CaPbSb2Br4 (space group P3m1), start: r²SCAN by GW (G₀W₀@r²SCAN) → theoretical band gap 1.94 eV
CsNaCdSe2 (space group I-4m2) by HSE06 → theoretical band gap 2.25 eV
SrBiO2Br (space group Cmcm) by HSE06 → theoretical band gap 4.31 eV
PbS (space group P6_3/mmc), start: HSE06 by GW (G₀W₀@HSE06) → theoretical band gap 0.56 eV; vs measured: PbS (phase not stated): band gap = 0.4 eV (298 K, depends on assumed effective masses, p-n junction measurements)